With r2SCAN, we obtain for orthorhombic ScPtBe (space group Cmcm) a formation energy from the elements of -0.92 eV/atom.
Calculations on the (310) surface of MgAlSiP3 (space group C2221) with r2SCAN yield a VBM depth below vacuum of 5.71 eV.
Calculations on cubic CaMo2O4 (space group Fd-3m) with r2SCAN+U yield a calculated Eg (direct) of 3.21 eV.
With at 0 K, r2SCAN+rVV10, we obtain for orthorhombic AlSbSe3 (space group Cmc21) a largest component of the clamped Pockels tensor of 6.06 pm/V, a maximum n³r (clamped) of 124.5 pm/V and a clamped (n³r/ε)_max with ε along the field of 11.65 pm/V.
With HSE06, we obtain for orthorhombic CuAsS2 (space group Pnma) a calculated band gap of 1.05 eV.
Calculations on ScGeTaN4 (space group P41) with r2SCAN yield a mean atomic volume of 11.6 Å^3/atom.
With HSE06, we obtain for tetragonal NaLiZn4In2Te8 (space group P-4) a net spin moment of 0.00 μ_B/atom.
With r2SCAN, we obtain for trigonal Co2Al4O9 (space group P-3c1) (temperature: 300) a highest principal lattice thermal conductivity (LTC) at 300 K from an r2SCAN phonon BTE calculation of 29.57 W m⁻¹ K⁻¹, an isotropic average of the lattice thermal conductivity tensor at 300 K without isotopic disorder (phonon Boltzmann equation, r2SCAN meta-GGA) of 29.37 W m⁻¹ K⁻¹, a 4-phonon to total scattering rate ratio for heat-carrying modes (phonon BTE, r2SCAN, 300 K) of 1.8 %, a phonon mean-free-path at a normalised accumulated thermal conductivity of 0.5 at 300 K (Peierls–Boltzmann equation, r²SCAN) of 85.1 nm, a lattice thermal conductivity κa at 300 K from r2SCAN BTE calculations of 29.57 W m⁻¹ K⁻¹ and a r2SCAN lattice thermal conductivity κL in the b direction at 300 K from the phonon Boltzmann equation of 29.57 W m⁻¹ K⁻¹.